crystal	case	method	remark	result
the reaction HCl* → Cl* + H* on Ru(0001) precovered with 7.9 Cl per nm²	1.02 nm² cell	harmonic transition-state theory on rev-vdW-DF2	this method missed its lab check on clean surfaces' barriers	lg(k$_{fwd}$/s⁻¹) at 200 °C 7.8; lg(k$_{fwd}$/s⁻¹) at 300 °C 8.6; lg(k$_{fwd}$/s⁻¹) at 400 °C 9.1; log₁₀(k_−1/s⁻¹), reverse step, per site with θ = 1 for each reacting adsorbate, T = 300 °C 8.8; log10 of the unblocked reaction probability per gas-surface encounter at 300 °C (no blocking by the layer) -4.3
splitting of MoO(OH)Br$_2$* into co-products MoOBr$_2$* and OH* on the (110) face of molybdenum	-	harmonic transition-state theory on rev-vdW-DF2	this method missed its lab check on barriers; further bonds break past the saddle	lg(k$_{fwd}$/s⁻¹) at 200 °C 4.0; lg(k$_{fwd}$/s⁻¹) at 300 °C 5.6; lg(k$_{fwd}$/s⁻¹) at 400 °C 6.8; log₁₀(k_−1/s⁻¹), reverse step, per site with θ = 1 for each reacting adsorbate, T = 300 °C 4.7